Simulation summary

According to r2SCAN+rVV10//rev-vdW-DF2, the reaction cyclo[CH(SiI)CHCHCHCH]* → cyclo[CH(Si)CHCHCHCH]* + I* on Si-terminated tetragonal MoSi2(112) (remark: not checked against measurements) has a reaction energy with each species adsorbed separately of -0.01 eV.
According to optB88-vdW//r2SCAN+rVV10, the reaction triazole → C2H2N3* + H* (by N-H scission; triazole = 1,2,4-triazole) on clean Cu(111) (0.88 nm² cell) (remark: not checked against measurements) has a reaction energy from the separated reactants to the adsorbed products of -0.85 eV.
At the rev-vdW-DF2//r2SCAN+rVV10 level, the reaction O-H* + O-WF5* → (O)2WF4* + HF (later ligand exchange; following O-H* + WF6 → O-WF5* + HF; the grafted W is bonded to one O of the surface) on hydroxylated α-Al2O3(0001) surface (15.3 bridging OH nm⁻²) (1.37 nm² cell) (remark: not checked against measurements) shows a reaction energy ΔEr to the isolated products of 0.39 eV, a surface reaction energy excluding product desorption of -0.33 eV and a desorption energy of the gas-phase product of 0.72 eV.
According to optB88-vdW//rev-vdW-DF2, the elementary step cyclo[C(C(CH)(CH3))CHCHC(CH2)CHCH]* + O* -> cyclo[C(C(C)(CH3))CHCHC(CH2)CHCH]* + OH* on the Ru(10-11) surface (remark: not checked against measurements) has a reaction energy with each species adsorbed separately of 0.30 eV.
At the rev-vdW-DF2//r2SCAN+rVV10 level, the reaction O-[C6H15Si]* + Ru(EtCp)2 → O-Ru(EtCp)* + [C6H15Si]EtCp (Ru(EtCp)2 = bis(ethylcyclopentadienyl)ruthenium) at a full inhibitor layer of butyl(dimethylamino)dimethylsilane (bound by SiMe2(nBu)(NMe2) + H* → SiC6H15* + C2H7N; 0.7 per nm²) on methylated amorphous SiO2 (a model of SiOCH), with 2.8 Si-CH3 and 1.4 OH per nm² (1.45 nm² cell) (remark: not checked against measurements; one patch of a glass that a learned potential made; the slab may have a lower form) shows a reaction energy from the separated reactants to the adsorbed products of 2.47 eV and an energy of the separated products relative to the separated reactants of 3.47 eV.
According to rev-vdW-DF2, the reaction CCHCHCO* → CHCHC* + CO* on Rh(111) (remark: not checked against measurements) has a reaction energy with each species adsorbed separately of -0.43 eV.
According to HSE06-D3(BJ)//r2SCAN+rVV10, the reaction GeH4 → GeH3* + H* (opening one of the surface's Si-Si bonds) on Si(100)-(2×1), with one Cl on each dimer atom (1.18 nm² cell) (remark: not checked against measurements) has a reaction energy from the separated reactants to the adsorbed products of 0.27 eV.
According to RPBE//rev-vdW-DF2, the reaction Si(CH3)(OH)* → CH3* + SiOH* on Mo(110) (remark: not checked against measurements) has a reaction energy with each species adsorbed separately of -0.44 eV.